{"formula": "FeTi4(100) surface", "sg": "I4/m", "case": "slab thickness = 14.1 Å", "xc": "HISS", "near-Fermi-level density of states (DOS, window half-width ≈ 0.2 eV) [states/eV per atom]": 0.579}
{"formula": "AlGa2Zr6", "case": "(10-10)-oriented film, roughly 13 angstroms thick, using the ordered phase's crystallographic axes", "xc": "DFT (r2SCAN)", "near-Fermi-level density of states (DOS, window half-width ≈ 0.2 eV) [states/eV per atom]": 1.333}
{"formula": "InRu4Hf5(110) surface", "sg": "P4/mmm", "case": "slab thickness = 6.7 Å", "xc": "r2SCAN+SOC", "near-Fermi-level density of states (DOS, window half-width ≈ 0.2 eV) [states/eV per atom]": 0.793}
{"formula": "Sc5Bi", "sg": "Cmmm", "case": "(010) surface, 7.0 Å film", "xc": "WC", "near-Fermi-level density of states (DOS, window half-width ≈ 0.2 eV) [states/eV per atom]": 2.664}
{"formula": "Pd2YSi2", "sg": "I4/mmm", "xc": "MS-PBEl", "near-Fermi-level density of states (DOS, window half-width ≈ 0.2 eV) [states/eV per atom]": 0.503}
{"formula": "InCu2Zr", "case": "(110)-oriented film, ≈9 Å thick, Cu → Au substitution at the outermost Cu sites", "xc": "DFT (PBEsol)", "near-Fermi-level density of states (DOS, window half-width ≈ 0.2 eV) [states/eV per atom]": 0.598}
{"formula": "TaTiO4", "case": "(010)-oriented film, roughly 11 angstroms thick, using the ordered phase's crystallographic axes, outermost oxygen atoms replaced by selenium", "xc": "DFT (PBEsol)", "near-Fermi-level density of states (DOS, window half-width ≈ 0.2 eV) [states/eV per atom]": 0.379, "DOS spin polarization near E_F [%]": 72.83, "maximum local spin moment [μ_B]": 0.578}
{"formula": "CaPdAgSi2", "case": "(100) film, about 10 Å thick, with Cu for the outermost Ag", "xc": "DFT (PBEsol)", "near-Fermi-level density of states (DOS, window half-width ≈ 0.2 eV) [states/eV per atom]": 0.533}
{"formula": "Ni5GeAs2", "sg": "Immm", "xc": "hybrid DFT (HSE06)", "near-Fermi-level density of states (DOS, window half-width ≈ 0.2 eV) [states/eV per atom]": 0.388}
{"formula": "RhCa2", "sg": "Fm-3m", "xc": "r2SCAN+D3(BJ)-ATM+SOC", "near-Fermi-level density of states (DOS, window half-width ≈ 0.2 eV) [states/eV per atom]": 0.795, "average band velocity magnitude at E_F [10⁵ m/s]": 3.911}
{"formula": "Ga6FeY2(111) surface", "sg": "Fm-3m", "case": "slab thickness = 4.9 Å", "xc": "hybrid DFT (HSE06)", "near-Fermi-level density of states (DOS, window half-width ≈ 0.2 eV) [states/eV per atom]": 0.243, "maximum local spin moment [μ_B]": 2.798}
{"formula": "In2La6Sb", "sg": "P-62m", "xc": "DFT (r2SCAN)", "near-Fermi-level density of states (DOS, window half-width ≈ 0.2 eV) [states/eV per atom]": 1.099}
{"formula": "AuRh2Zr2(100) surface", "sg": "P4/mbm", "case": "slab thickness = 7.3 Å", "xc": "rev-vdW-DF2", "remark": "doubtful: the cells may differ in a second way, such as a distortion that only some of them made, so their differences needn't come from the stated change", "near-Fermi-level density of states (DOS, window half-width ≈ 0.2 eV) [states/eV per atom]": 0.737}
{"formula": "Cu2YMg4", "sg": "R-3m", "xc": "hybrid DFT (HSE06)", "near-Fermi-level density of states (DOS, window half-width ≈ 0.2 eV) [states/eV per atom]": 0.281}
{"formula": "Zn2CuRu(110) surface", "sg": "Fm-3m", "case": "slab thickness = 4.2 Å", "xc": "DFT (r2SCAN)", "near-Fermi-level density of states (DOS, window half-width ≈ 0.2 eV) [states/eV per atom]": 0.665}
{"formula": "GaAu2Y3", "sg": "P4/mmm", "xc": "hybrid DFT (HSE06)", "near-Fermi-level density of states (DOS, window half-width ≈ 0.2 eV) [states/eV per atom]": 0.454}
{"formula": "Zn5Zr4Ca(101) surface", "sg": "P4/mmm", "case": "slab thickness = 13.2 Å", "xc": "AM05", "near-Fermi-level density of states (DOS, window half-width ≈ 0.2 eV) [states/eV per atom]": 0.842}
{"formula": "ZrYB4(11-20) surface", "sg": "P6/mmm", "case": "slab thickness = 6.4 Å", "xc": "DFT (r2SCAN)", "near-Fermi-level density of states (DOS, window half-width ≈ 0.2 eV) [states/eV per atom]": 0.504}
{"formula": "NiPdPtFe(100) surface", "sg": "I-4m2", "case": "slab thickness = 5.7 Å", "xc": "hybrid DFT (HSE06)", "near-Fermi-level density of states (DOS, window half-width ≈ 0.2 eV) [states/eV per atom]": 0.308, "maximum local spin moment [μ_B]": 3.696}
{"formula": "CuNdSi", "sg": "P63/mmc", "xc": "v2-sregTM", "near-Fermi-level density of states (DOS, window half-width ≈ 0.2 eV) [states/eV per atom]": 0.550, "DOS spin polarization near E_F [%]": 63.95, "maximum local spin moment [μ_B]": 2.815}
{"formula": "Al2Cu2Ca", "sg": "I4/mmm", "xc": "MS-B86bl", "remark": "doubtful", "near-Fermi-level density of states (DOS, window half-width ≈ 0.2 eV) [states/eV per atom]": 0.444}
{"formula": "Co2Cu2Al", "sg": "I4/mmm", "xc": "HISS", "remark": "doubtful: the run may have ended in a false, metastable or unconverged electronic or spin state", "near-Fermi-level density of states (DOS, window half-width ≈ 0.2 eV) [states/eV per atom]": 0.229, "DOS spin polarization near E_F [%]": -4.31, "maximum local spin moment [μ_B]": 1.779}
{"formula": "VRh2", "case": "(100) film, about 10 Å thick, with Ni for the outermost Rh", "xc": "AM05", "near-Fermi-level density of states (DOS, window half-width ≈ 0.2 eV) [states/eV per atom]": 1.129}
{"formula": "Sr2NiCuP2", "sg": "P-6m2", "case": "(11-20) surface, 5.9 Å film", "xc": "AM05", "near-Fermi-level density of states (DOS, window half-width ≈ 0.2 eV) [states/eV per atom]": 0.680}
{"formula": "AgPd2Zr(110) surface", "sg": "P4/mmm", "case": "slab thickness = 7.3 Å", "xc": "DFT (r2SCAN)", "near-Fermi-level density of states (DOS, window half-width ≈ 0.2 eV) [states/eV per atom]": 0.389}
{"formula": "InNi2Mg", "case": "(10-10)-oriented film, roughly 11 angstroms thick, using the ordered phase's crystallographic axes", "xc": "hybrid DFT (HSE06)", "near-Fermi-level density of states (DOS, window half-width ≈ 0.2 eV) [states/eV per atom]": 0.476}
{"formula": "Ni5Ti3(110) surface", "sg": "P4/mmm", "case": "slab thickness = 10.8 Å", "xc": "DFT (r2SCAN)", "near-Fermi-level density of states (DOS, window half-width ≈ 0.2 eV) [states/eV per atom]": 0.686}
{"formula": "Fe3Ge2(10-11) surface", "sg": "R-3m", "case": "slab thickness = 16.7 Å", "xc": "DFT (r2SCAN)", "near-Fermi-level density of states (DOS, window half-width ≈ 0.2 eV) [states/eV per atom]": 0.506, "DOS spin polarization near E_F [%]": -14.07, "maximum local spin moment [μ_B]": 2.888}
{"formula": "Co3Pt3Ni", "sg": "R3m", "case": "(11-20) surface, 6.6 Å film", "xc": "DFT (r2SCAN)", "near-Fermi-level density of states (DOS, window half-width ≈ 0.2 eV) [states/eV per atom]": 0.835, "DOS spin polarization near E_F [%]": -58.46, "maximum local spin moment [μ_B]": 2.248}
{"formula": "MnWTa2", "sg": "Fm-3m", "xc": "DFT (PBEsol)", "near-Fermi-level density of states (DOS, window half-width ≈ 0.2 eV) [states/eV per atom]": 0.621, "average band velocity magnitude at E_F [10⁵ m/s]": 4.958}
{"formula": "AgBaSi(11-20) surface", "sg": "P63/mmc", "case": "slab thickness = 10.9 Å", "xc": "DFT (LDA)", "near-Fermi-level density of states (DOS, window half-width ≈ 0.2 eV) [states/eV per atom]": 0.864}
{"formula": "Al8Mo3(100) surface", "sg": "C2/m", "case": "slab thickness = 4.5 Å", "xc": "DFT (LDA)", "near-Fermi-level density of states (DOS, window half-width ≈ 0.2 eV) [states/eV per atom]": 0.623}